Calculations on CaRhO6Br (P312, No. 149) ((0001) plane strained biaxially by +2.4%, remaining dimensions unchanged) with LAK yield a calculated band gap E_g of 1.32 eV.

Calculations on C16H12Te2 (P21/c) with HSE06+D3 yield a calculated band gap E_g of 1.75 eV.

Calculations on NiAg2Mn2O6 (R3, No. 146) (at 4 GPa) with DFT (r2SCAN) yield a calculated band gap E_g of 1.50 eV.

With LAK, we obtain for MnRh2In (P4/mmm, No. 123) a calculated band gap E_g of 0.00 eV.

Calculations on Nb4Ir4Ga2BiSb (I-4, No. 82) with r²SCANh+SOC yield a calculated band gap E_g of 1.14 eV.

With HSE12s, we obtain for Cr3Si-type Mo3Pt (at 5 GPa) a calculated band gap E_g of 0.00 eV. When Mo3Pt (A15, Pm-3n) at ambient pressure is measured, the band gap is 0 eV (a metal, no gap).

With B3LYP, we obtain for C2H4Bi4 (Cc) a calculated band gap E_g of 1.43 eV.

Calculations on Hg2PbTe3 (Cmc2_1, No. 36) with WC yield a calculated band gap E_g of 1.00 eV.

With mTASK, we obtain for MgMnTeO6 (P312, No. 149) (remark: not the ground state) a calculated band gap E_g of 2.48 eV.

Calculations on SnZn2SeS2 (C2/m, No. 12) (using the SnNi2SeS2 cell parameters) with hybrid DFT (HSE06) yield a calculated band gap E_g of 0.00 eV.

With evGW0@r²SCAN, we obtain for Ca4ZnTe4S (Immm, No. 71) a calculated band gap E_g of 1.99 eV.

Calculations on MoWO5 (Amm2, No. 38) with PBEsol+DMFT yield a calculated band gap E_g of 0.00 eV.

Calculations on VTe (Cmcm) (-2% biaxial strain in the (001) plane) with HSE12s yield a calculated band gap E_g of 0.88 eV.

Calculations on NaBa2PtO6 (P4/mmm) with v2-sregTM yield a calculated band gap E_g of 0.00 eV.

Calculations on CSe2 (P4_2/mnm, No. 136) with evGW0@r²SCAN yield a calculated band gap E_g of 4.76 eV.

Calculations on LaPdIn2Si (I4mm, No. 107) with DFT (r2SCAN) yield a calculated band gap E_g of 0.00 eV.